First-principles data

Pt<sub>3</sub>Te<sub>8</sub>(0001) slab [R-3], 7.2 Å thick; DFT-HSE06; calculated E<sub>gap</sub>: 0.00 eV
ScRh<sub>2</sub>Si [I4/mmm]; DFT-r2SCAN; a-axis length: 4.148 Å; lattice constant c: 6.658 Å
NbRu5Al4 [P4/mmm]; PET-OMAD-S (machine-learned potential); volume: 13.7 Å³ per atom
Rh<sub>2</sub>InSn, (100)-cut slab, slab thickness ca. 9 Å, Miller indices {110} referred to the underlying cubic lattice; vdW-DF3-opt1; DOS within ~0.2 eV of E<sub>F</sub>: 0.558 states/eV per atom
SrMgPtGa<sub>2</sub>(100) slab [Imm2], 8.7 Å thick; DFT-r2SCAN; work function Φ: 3.64 eV
γ-Nb<sub>4</sub>N<sub>3</sub> [I4/mmm], Mg<sub>Nb</sub> defect (5-fold site), with 25% magnesium; DFT-r2SCAN; DOS within ~0.4 eV of E<sub>F</sub>: 0.283 states/eV per atom
ZnGe<sub>2</sub>O<sub>5</sub> [C2/c]; BLYP+D3(BJ) (remark: doubtful: it includes the strain energy of another functional's geometry); ΔE<sub>f</sub>: -1.51 eV/atom
La<sub>3</sub>Pt<sub>3</sub>P<sub>2</sub>(110) slab [Cmcm], 7.8 Å thick; DFT-r2SCAN; γ<sub>surf</sub>: 1.32 J/m2
Zr<sub>5</sub>AlPb<sub>2</sub> [I4/mcm]; DFT-PBEsol; bulk modulus: 110 GPa
Ag<sub>2</sub>HfS<sub>2</sub>Te [C2/m]; PET-OMAD-S (machine-learned potential); Debye characteristic temperature from elastic data: 174.6 K
Mg<sub>2</sub>MnCdS<sub>2</sub>Te<sub>2</sub> [Cm]; DFT-PBEsol; net spin moment: 0.62 μ_B/atom
BaRhBiO<sub>6</sub> [P312], neutral Bi<sub>i</sub> defect, supercell size: 27 atoms; DFT-HSE06; calculated width of the largest electronic gap close to E<sub>F</sub>: 0.749 eV; calculated energy separation between the highest filled and lowest empty states: 0.674 eV; net magnetic moment of the simulation cell (spin only): 1 Bohr magnetons; maximum local spin moment: 0.650 Bohr magnetons
CaCr<sub>2</sub>B<sub>6</sub> [Immm], neutral v<sub>B</sub> defect (site 2 of 2), supercell size: 27 atoms; DFT-r2SCAN; mean radial displacement of the defect's first coordination shell (positive outward): 0.112 Å; max. displacement of host atoms: 0.134 Å
B2 NiAl, Co<sub>Al</sub> defect, 1/16 substitution; PBEsol+DMFT; largest persistent d-electron local moment in the paramagnet: 1.325 Bohr magnetons; maximum instantaneous local moment of a d shell: 1.738 Bohr magnetons
beta1-Ni<sub>3</sub>Si, Mg<sub>Si</sub> defect, 1/8 substitution; HISS; DOS within ~0.4 eV of E<sub>F</sub>: 0.508 states/eV per atom
Sn2PtS6 [R-3], sheet, 1 layer; DFT (LDA); valence band maximum below the vacuum level: 6.85 eV
LaNiGeN(100) slab [P4/nmm], 3.8 Å thick; EV93; DOS within ~0.2 eV of E<sub>F</sub>: 0.230 states/eV per atom
SrAu<sub>2</sub>AgZn<sub>2</sub>(10-10) slab [P-3m1], 3.9 Å thick; optB88-vdW; work function Φ: 4.39 eV
A15 Cr<sub>3</sub>Rh; rev-vdW-DF2; DOS within ~0.4 eV of E<sub>F</sub>: 1.469 states/eV per atom
In<sub>2</sub>Al<sub>3</sub>P<sub>3</sub>As<sub>2</sub>(010) slab [Imm2], 8.1 Å thick; EV93; calculated min. direct gap: 1.636 eV
Sc<sub>3</sub>FeC<sub>4</sub>(010) slab [Immm], 4.3 Å thick; PET-OMat-S (machine-learned potential); γ<sub>surf</sub>: 1.99 J/m2
TaNiGe [P-62m], neutral Ni<sub>Ta</sub> defect, 27-atom supercell, elemental reference states; DFT-HSE06 (remark: doubtful: it includes the strain energy of another functional's geometry); E<sub>f</sub>: 0.52 eV
Ba2Rh [P-3m1], (10-10) surface, 15.4 Å film; mBEEF (remark: doubtful: it includes the strain energy of another functional's geometry); γ<sub>surf</sub>: 0.34 J/m2
In<sub>3</sub>Ga<sub>3</sub>PAs<sub>5</sub> [Pm], neutral v<sub>Ga</sub> defect (site 1 of 3), supercell size: 24 atoms; TASK; calculated width of the largest electronic gap close to E<sub>F</sub>: 0.823 eV; calculated energy separation between the highest filled and lowest empty states: 0.000 eV